CH4 adsorbed on bare α-quartz SiO2(0001) with siloxane-bridge termination, molecular adsorption, coverage 0.70 nm⁻² | r2SCAN+rVV10 | minimum non-bonding separation of adsorbate H from surface O 2.73 Å | largest C-H bond length change upon adsorption 0.002 Å